{"formula": "Pd8PtBi2", "sg": "Immm", "xc": "r²SCAN", "resistivity times mean free path along worst axis [×10⁻¹⁶ Ω m²]": 18.5}
{"formula": "Ge1 Mn1 Rh1", "sg": "Pnma, No. 62", "xc": "r²SCAN", "resistivity times mean free path along worst axis [×10⁻¹⁶ Ω m²]": 27.7, "spin polarisation of current [%]": 53}
{"formula": "Ni1 Po2", "sg": "P-3m1, No. 164", "xc": "r2SCAN+rVV10", "resistivity times mean free path along worst axis [×10⁻¹⁶ Ω m²]": 14.8}
{"formula": "Ag4 Au4 Ca1", "sg": "I4/mmm, No. 139", "xc": "r²SCAN", "resistivity times mean free path along worst axis [×10⁻¹⁶ Ω m²]": 15.7}